First-principles data

Calculations on YCuNiGe₂ (I4̄m2, no. 119) with SCAN+rVV10 yield a density of states N(E) averaged over approximately E_F ± 0.2 eV of 0.352 states/eV per atom.
With r2SCAN meta-GGA, we obtain for AuMgBi (P3m1, no. 156) a density of states N(E) averaged over approximately E_F ± 0.2 eV of 0.354 states/eV per atom and an average v_F of 8.981 10⁵ m/s.
Calculations on LaIrAs (I4₁md, no. 109) (uniaxial strain ∥ [100]: -3%) with DFT (PBEsol) (remark: doubtful: the average over energy may be far from the value at the Fermi level itself, and can even change the other way) yield a density of states N(E) averaged over approximately E_F ± 0.2 eV of 0.558 states/eV per atom.
With DFT (PBEsol), we obtain for K₂Cu (P6/mmm, no. 191) a density of states N(E) averaged over approximately E_F ± 0.2 eV of 0.384 states/eV per atom, an average v_F of 6.519 10⁵ m/s, a stiffness matrix element C11 of 11.67 GPa, a stiffness matrix element C12 of 17.38 GPa, a stiffness matrix element C13 of 1.44 GPa and a stiffness matrix element C33 of 22.18 GPa.
Calculations on Rb2WClI2Br3 (Fmm2) with r²SCAN+SOC yield a density of states N(E) averaged over approximately E_F ± 0.2 eV of 0.945 states/eV per atom.
With r²SCAN+SOC, we obtain for Au5Pt (P-62m) a density of states N(E) averaged over approximately E_F ± 0.2 eV of 0.336 states/eV per atom.
With DFT (PBEsol), we obtain for SnGeCSi5 (P222) (+1.5% uniaxial strain along [001]) a density of states N(E) averaged over approximately E_F ± 0.2 eV of 0.187 states/eV per atom, a strain energy of 1.353 meV per atom and a uniaxial stress (tension positive) of 1.490 GPa.
Calculations on beta-MoGe₂ (I4/mmm, no. 139) (under biaxial strain of +2.4% in the (100) plane, other dimensions fixed) with SG4 yield a density of states N(E) averaged over approximately E_F ± 0.2 eV of 0.289 states/eV per atom, an average v_F of 3.936 10⁵ m/s, a strain energy of 21.55 meV per atom and a direction-averaged in-plane stress σ_ip (positive for tension) of 9.292 GPa.
With DFT (PBEsol), we obtain for MoIr₅ (Cmmm, no. 65) a density of states N(E) averaged over approximately E_F ± 0.2 eV of 0.720 states/eV per atom.
Calculations on P₂O₂Se (I4/mmm, no. 139) with HSE06 hybrid DFT yield a density of states N(E) averaged over approximately E_F ± 0.2 eV of 0.057 states/eV per atom.
Calculations on Mn₄FePt₃ (Pmmm, no. 47) with r2SCAN meta-GGA yield a density of states N(E) averaged over approximately E_F ± 0.2 eV of 0.320 states/eV per atom, a spin polarisation near the Fermi level of -2.28 % and a maximum local spin moment of 3.949 μB.
Calculations on Fe₂WCSn (P4/mmm, no. 123) ((001) plane strained biaxially by +1%) with r²SCAN+rVV10 yield a density of states N(E) averaged over approximately E_F ± 0.2 eV of 0.547 states/eV per atom, a spin polarisation near the Fermi level of -70.92 %, a maximum local spin moment of 2.243 μB, an orbital contribution to the magnetic moment of the most magnetic element of 0.083 μB, a strain energy of 3.696 meV per atom and a direction-averaged in-plane stress σ_ip (positive for tension) of 4.426 GPa.
Calculations on Ta2Mn3Co (R-3m) with SCAN yield a density of states N(E) averaged over approximately E_F ± 0.2 eV of 0.991 states/eV per atom.
Calculations on Ti₄NiGaN₂ (P6̄m2, no. 187) (uniaxial strain ∥ [11̄00]: -1.5%) with DFT-LDA yield a density of states N(E) averaged over approximately E_F ± 0.2 eV of 0.730 states/eV per atom.
Calculations on Hf₂CrMn (Fm3̄m, no. 225) (uniaxial strain ∥ [111]: -1%) with HSE06 hybrid DFT yield a density of states N(E) averaged over approximately E_F ± 0.2 eV of 0.280 states/eV per atom, a spin polarisation near the Fermi level of -65.14 % and a maximum local spin moment of 3.220 μB.
With v2-sregTM, we obtain for AsTe (Fm3̄m, no. 225) a density of states N(E) averaged over approximately E_F ± 0.2 eV of 0.510 states/eV per atom and an average v_F of 15.27 10⁵ m/s.